Computed values

Compound & Case & Functional & Remark & Result \\
\hline
α-cristobalite SiO2(101) with 4.9 single silanols per nm² & surface O atom (bonded to H and Si, and to Co of the adsorbate; donating an H bond to O; 0.1 Å below the adsorbate-free surface's top heavy atom) beside the adsorbed product of the step O-Co(C5H5)* + H2S → O-Co(SH)* + CpH (earlier: CoCp2 binds at O-H and loses Cp as CpH), coverage 0.61 per nm² & PBEsol ΔSCF on r²SCAN+rVV10 geometries & its lab check passed, but had no case like this; the product may have lower forms & core-level O 1s binding energy (from the vacuum level of the adsorbate-free surface, calibrated to one measured line) 539.23 eV; core-level O 1s binding-energy shift (relative to the substrate's own line) 1.29 eV \\
surface-hydroxylated anatase TiO$_2$(001) (4.7 OH_t/nm²) & surface O atom (bonded to Ti, and to Zr of the adsorbate; 0.5 Å below the adsorbate-free surface's top heavy atom) beside the adsorbed product of the step O-H* + ZrCl4 → O-ZrCl3* + HCl, coverage 0.78 per nm² & HSE06 ΔSCF on r²SCAN+rVV10 geometries & its lab check passed, but had no case like this; the real surface's full reconstruction is left out; the product may have lower forms & core-level O 1s binding energy (from the vacuum level of the adsorbate-free surface, calibrated to one measured line) 535.79 eV; core-level O 1s binding-energy shift (relative to the substrate's own line) 0.03 eV \\
hydroxylated m-HfO$_2$($\bar{1}$11) slab with 2.3 singly coordinated and 2.3 bridge-bonded OH groups per nm² of surface & O atom (bonded to C) of intact adsorbed RuCpEt(CO)2, coverage 0.76 per nm² & HSE06 ΔSCF on r²SCAN+rVV10 geometries & its lab check passed, but had no case like this & core-level O 1s binding energy (from the vacuum level of the adsorbate-free surface, calibrated to one measured line) 538.91 eV; core-level O 1s binding-energy shift (relative to the substrate's own line) 3.71 eV \\
hydroxylated hexagonal La2O3(0001), with 10.0 OH per nm² & surface O atom (bonded to H and 3 La; 0.3 Å below the adsorbate-free surface's top heavy atom; one of 2 alike) beside reacted SiCl4 (split into Cl3Si (on O) and Cl (on La)), coverage 0.83 per nm² & PBEsol ΔSCF on r²SCAN+rVV10 geometries & its lab check passed, but had no case like this; one of several forms of this termination; the surface is metastable, as it has a lower form; other products may be lower; a little less sure, as it converged slowly & core-level O 1s binding energy (from the vacuum level of the adsorbate-free surface, calibrated to one measured line) 534.24 eV \\